{"compound": "initially bare amorphous InGaZnO4, then modified (O replaced by 2 Br: 3.4 per nm²)", "system": "recoil ejection of InBr from the surface, kick along the outward normal to the group InBr as a whole, which has 3 In-O and 2 In-Br bonds to the surface and whose In lies 1.86 Å below the highest atom, 1.16 nm² cell at 0 K", "method": "r²SCAN", "remark": "a learned potential made the glass", "mean length of its In–O bonds with the surface prior to the kick [Å]": 2.19, "mean length of its In–Br bonds with the surface prior to the kick [Å]": 2.92, "In-Br bond length within the group before the kick [Å]": 2.48, "net Bader charge on the group before the kick [e]": 1.20, "Bader partial charge on the recoil indium atom before it is kicked [e]": 1.70, "average net atomic charge (Bader) per Br atom bonded to it before the recoil is applied [e]": -0.52}